Simulation summary

We ran MACE-MPA-0 (machine-learned potential) on Ge substituting for In in In2Si2O7 [C2/m] (1 in 6) and found that its substitution energy is 1.00 eV.
We ran r²SCAN on substitutional platinum on the nickel site (next to 6 Al and 7 Ni) in Al3Ni5 [Cmmm] (1 of 20 replaced) and found that its substitution energy is -0.67 eV.
We ran MACE-MPA-0 (machine-learned potential) on substitutional cobalt on the copper site (site 2 of 2) in In2Cu2NiPdZr2 [P-4m2] (1 of 8 replaced) and found that its substitution energy is 0.24 eV.
We ran optB88-vdW on substitutional tellurium on the phosphorus site in CuPS [Pnma] (1 of 8 replaced) (remark: doubtful: it includes the strain energy of another functional's geometry) and found that its substitution energy is 1.35 eV.
We ran AM05 on Ir substituting for Co in C15 TiCo2 [Fd-3m] (1 in 16) (remark: doubtful: it includes the strain energy of another functional's geometry) and found that its substitution energy is -0.35 eV.
We ran MACE-MPA-0 (machine-learned potential) on substitutional rhodium on the cobalt site in Heusler SnCo2Mn (1 of 16 replaced) and found that its substitution energy is -0.43 eV.
We ran TM on substitutional platinum on the palladium site (next to 4 Au and 8 Pd) in CuAu2Pd5 [I4/mmm] (1 of 20 replaced) (remark: doubtful: it includes the strain energy of another functional's geometry) and found that its substitution energy is 0.04 eV.
We ran vdW-DF2 on substitutional zinc on the copper site (site 3 of 6) in Cu2Ag [Cm] (1 of 24 replaced) (remark: doubtful: it includes the strain energy of another functional's geometry) and found that its substitution energy is -0.20 eV.
We ran TM on substitutional chlorine on the bromine site in TiOBr (titanium oxybromide) [Pmmn] (1 of 8 replaced) (remark: doubtful: it includes the strain energy of another functional's geometry) and found that its substitution energy is -0.54 eV.
When substitutional gold on the silver site in In2Cu2AgNi [P3m1] (1 of 6 replaced) is calculated with r²SCAN, the substitution energy is -0.37 eV.
When Ge substituting for Ga in AgGaTe2 [I-42d] (1 in 8) is calculated with HSE, the substitution energy is 1.69 eV.
We ran HSE06+D3(BJ) on substitutional iodine on the selenium site (site 6 of 8) in Sn2VTiSe8 [P1] (1 of 16 replaced) (remark: doubtful: it includes the strain energy of another functional's geometry) and found that its substitution energy is -1.13 eV.
We ran MACE-MPA-0 (machine-learned potential) on substitutional yttrium on the hafnium site in Al5Cr2Hf [C2/m] (1 of 4 replaced) and found that its substitution energy is 0.25 eV.
When substitutional arsenic on the sulfur site (site 2 of 3) in Ge8S3Se5 [Pm] (1 of 6 replaced) is calculated with HSE (remark: doubtful: it includes the strain energy of another functional's geometry), the substitution energy is 1.43 eV.
We ran r2SCAN+rVV10 on substitutional beryllium on the boron site in YSrBS4 [P21/m] (1 of 4 replaced) and found that its substitution energy is -0.23 eV.
We ran HSE on Sc substituting for Ta in Ba2LaTaO6 [C2/m] (1 in 4) (remark: doubtful: it includes the strain energy of another functional's geometry) and found that its substitution energy is 5.56 eV.
We ran r2SCAN+rVV10 on Pd substituting for Pt in PtZn3 [Pmmn] (1 in 8) and found that its substitution energy is 0.23 eV.
When substitutional tin on the beryllium site in zinc-blende beryllium selenide (1 of 16 replaced) is calculated with HSE, the substitution energy is 3.89 eV.
We ran GGA-PBEsol on N substituting for O (site 1 of 3) in Mg3MnO4 [Pmmm] (1 in 16) and found that its substitution energy is 4.36 eV.
We ran GAM on substitutional cadmium on the scandium site in InHfSc2 [P4/mmm] (1 of 16 replaced) (remark: doubtful: it includes the strain energy of another functional's geometry) and found that its substitution energy is 0.50 eV.
When P substituting for Se in Cu3AsSe4 [P-43m] (1 in 16) is calculated with r²SCAN, the substitution energy is 0.57 eV.
We ran GGA-PBEsol on Ga substituting for In (site 2 of 2) in In2Al5As5Sb2 [Cm] (1 in 6) and found that its substitution energy is -0.22 eV.
We ran GGA-PBEsol on substitutional phosphorus on the sulfur site in Y2S2Se [Immm] (1 of 14 replaced) and found that its substitution energy is 3.27 eV.
We ran r2SCAN+D3(BJ) on substitutional bismuth on the copper site in wurtz-stannite HgCu2SiSe4 (1 of 8 replaced) and found that its substitution energy is 2.14 eV.
When substitutional lead on the platinum site (site 2 of 2) in Al8CuPt3 [C2/m] (1 of 9 replaced) is calculated with PET-MAD-S 1.6 (machine-learned potential), the substitution energy is 3.42 eV.
When Te substituting for Se (site 7 of 7) in Sn3PtSSe7 [P1] (1 in 14) is calculated with rev-vdW-DF2, the substitution energy is 0.60 eV.
We ran HSE on substitutional gold on the lead site in PbK2SeTe [P-1] (1 of 6 replaced) and found that its substitution energy is 1.08 eV.
We ran r2SCAN+SOC on substitutional cadmium on the calcium site in BiCaBa2O6 [R-3] (1 of 4 replaced) and found that its substitution energy is 4.09 eV.
When substitutional vanadium on the chromium site in NiMn2Cr [P4/mmm] (1 of 8 replaced) is calculated with GGA-PBEsol (remark: doubtful), the substitution energy is -0.52 eV.
When substitutional copper on the platinum site (10-fold site) in Pt7ZrGe2 [Fmmm] (1 of 21 replaced) is calculated with r2SCAN+rVV10 (remark: doubtful: it includes the strain energy of another functional's geometry), the substitution energy is 0.88 eV.
When substitutional selenium on the tellurium site in TlMgKSiTe4 [I222] (1 of 16 replaced) is calculated with GGA-PBEsol, the substitution energy is -0.53 eV.
When substitutional silicon on the gallium site (site 1 of 3) in Ga4InPd3La2 [C222] (1 of 12 replaced) is calculated with SevenNet-0 (machine-learned potential), the substitution energy is -0.22 eV.